Q: What does r²SCAN on r²SCAN+rVV10 geometries give for a surface F atom (bonded to Al; level with the adsorbate-free surface's top heavy atom; one of 3 alike) beside intact adsorbed EtOH on AlN(0001) with 3/4 ML of F (1 ML = one per top-layer Al atom) (coverage 1.00 per nm²) (remark: the slab has an unscreened polarization field; a bond of the surface opens)?
A: The Q$_{Bader}$ of F (ground state) is -0.86 e, the Bader charge on F in the core-hole state, including the charge of the hole is -0.01 e and the range of initial-state F 1s core-level shifts among like atoms (max − min) is 0.20 eV.

Task: estimate the r²SCAN on r²SCAN+rVV10 geometries result for an F atom (bonded to C; F-C 1.32 Å; one of 2 alike) of intact adsorbed hexafluoroacetylacetone (enol) on clean MgO(100) surface (coverage 0.71 per nm²) (remark: at best metastable, as a reacted form is lower; a bond of the surface opens).
Answer: Q$_{Bader}$ of F (ground state) -0.65 e, Bader charge on F in the core-hole state, including the charge of the hole 0.08 e, extra electrons in the adsorbate's Bader volumes with the core hole relative to the ground state (overestimate of charge transfer) 0.17 and range of initial-state F 1s core-level shifts among like atoms (max − min) 0.18 eV

Task: estimate the r²SCAN on r²SCAN+rVV10 geometries result for an F atom (in F6Mo; bonded to Mo; one of 4 alike) of reacted MoF6 (split into F5MoO (with O from the slab, on Ga) and F (on Ga)) on hydroxylated β-Ga$_{2}$O$_{3}$(010) (5.8 terminal OH/nm², 5.8 bridging OH/nm²) (coverage 0.73 per nm²) (remark: other products may be lower).
Answer: Q$_{Bader}$ of F (ground state) -0.57 e, Bader charge on F in the core-hole state, including the charge of the hole 0.06 e, extra electrons in the adsorbate's Bader volumes with the core hole relative to the ground state (overestimate of charge transfer) 0.23 and range of initial-state F 1s core-level shifts among like atoms (max − min) 0.28 eV

Task: estimate the r2SCAN result for cleavage fracture along a (100) sheet of F_i defects in Cu (space group Fm$\bar{3}$m, No. 225) (3.92 F per nm² or 1 per 4 primitive cells of the plane, neutral cell, cut between atomic planes 1.79 Å apart, with F in the crystal before cleaving).
Answer: Bader charge on F -0.76 e, minimum F-Cu distance 1.939 Å and length increase ΔL perpendicular to the sheet 0.64 Å

Q: What does r²SCAN on r²SCAN+rVV10 geometries give for an F atom (in CF2; bonded to C; one of 2 alike) of reacted CF2 (inserted into a surface Si-N bond) on amorphous Si$_{2}$N$_{2}$O slab with 1.7 NH$_{2}$/nm², 3.4 OH/nm² and 3.4 NH/nm² on its surface (coverage 0.85 per nm²) (remark: one small patch, and a learned potential made the glass; the surface is metastable, as it has a lower form; other products may be lower)?
A: The Q$_{Bader}$ of F (ground state) is -0.68 e, the Bader charge on F in the core-hole state, including the charge of the hole is 0.04 e, the extra electrons in the adsorbate's Bader volumes with the core hole relative to the ground state (overestimate of charge transfer) is 0.39 and the range of initial-state F 1s core-level shifts among like atoms (max − min) is 0.11 eV.

Q: What does r²SCAN on r²SCAN+rVV10 geometries give for an F atom (in F3S, which has no bond to the surface; bonded to S; F-S 1.53 Å) of reacted SF6 (split into F3S (with no bond to the surface), 2 × F (on In) and F (on P)) on clean InP(110) surface (coverage 0.68 per nm²) (remark: other products may be lower; less sure, as electrons probably drifted into a level that the hole pulls down; a charge-transfer final state, so the main line may lie higher)?
A: The Bader charge on F in the core-hole state, including the charge of the hole is 0.02 e and the extra electrons in the adsorbate's Bader volumes with the core hole relative to the ground state (overestimate of charge transfer) is 0.42.

Q: What does r²SCAN on r²SCAN+rVV10 geometries give for an F atom (bonded to Si) of intact adsorbed SiF2 on pristine Mo(110) (coverage 0.89 per nm²)?
A: The Q$_{Bader}$ of F (ground state) is -0.85 e, the Bader charge on F in the core-hole state, including the charge of the hole is -0.08 e and the extra electrons in the adsorbate's Bader volumes with the core hole relative to the ground state (overestimate of charge transfer) is 0.79.

Task: estimate the r²SCAN on r²SCAN+rVV10 geometries result for an F atom (bonded to 2 Hf of the surface) of reacted NF3 (split into NO (with O from the slab, with no bond to the surface) and 3 × F (on Hf)) on fluorinated monoclinic HfO2(001), with 7.6 bridging F per nm² (coverage 0.95 per nm²) (remark: one of several forms of this termination; the surface is metastable, as it has a lower form; other products may be lower).
Answer: Q$_{Bader}$ of F (ground state) -0.72 e, Bader charge on F in the core-hole state, including the charge of the hole 0.01 e and extra electrons in the adsorbate's Bader volumes with the core hole relative to the ground state (overestimate of charge transfer) 0.25

Q: What does r²SCAN on r²SCAN+rVV10 geometries give for an F atom (bonded to 3 La of the surface) of reacted HF (split into F (on La) and H (on O)) on bare hexagonal La2O3(0001) (coverage 0.83 per nm²) (remark: other products may be lower)?
A: The Q$_{Bader}$ of F (ground state) is -0.83 e.

Q: What does r²SCAN on r²SCAN+rVV10 geometries give for a surface F atom (bonded to Zr of the adsorbate; 0.4 Å above the adsorbate-free surface's top heavy atom) beside reacted Zr(NMe2)4 (split into C6H18FN3Zr (with F from the slab, on O and Si) and C2H6N (on Si)) on α-cristobalite SiO2(101) with 4.9 F per nm² (coverage 0.61 per nm²) (remark: other products may be lower)?
A: The Q$_{Bader}$ of F (ground state) is -0.72 e and the Bader charge on F in the core-hole state, including the charge of the hole is 0.00 e.

Task: estimate the r²SCAN on r²SCAN+rVV10 geometries result for an F atom (bonded to W; accepting 2 H bonds from O) of intact adsorbed WF6 on β-Si$_{3}$N$_{4}$ (0001) facet functionalized with OH at 6.0/nm² and NH at 6.0/nm² (coverage 0.67 per nm²) (remark: the surface is metastable, as it has a lower form; a bond of the surface opens).
Answer: Q$_{Bader}$ of F (ground state) -0.72 e, Bader charge on F in the core-hole state, including the charge of the hole -0.01 e and extra electrons in the adsorbate's Bader volumes with the core hole relative to the ground state (overestimate of charge transfer) 0.16

Q: What does r2SCAN give for one F atom captured by the Si monovacancy in IrSi (space group Pnma, No. 62) (F next to 4 Ir)?
A: The Bader charge on F is -0.68 e and the volume of the F atom's Bader basin is 9.9 Å3.

Q: What does r2SCAN give for an additional F atom in a-Hf$_{41}$Si$_{11}$N$_{48}$ (in one cell, at the most stable site, with nearby atoms Hf 2.07, Hf 2.18, N 2.77 Å away) (remark: a most stable site has a host atom moved to another place, and a lower one may have been missed; a learned potential made the glass)?
A: The Bader charge on F is -0.82 e, the estimated fluorine partial volume v_F is 5.2 Å3 and the maximum host-atom displacement (N atom) is 2.49 Å.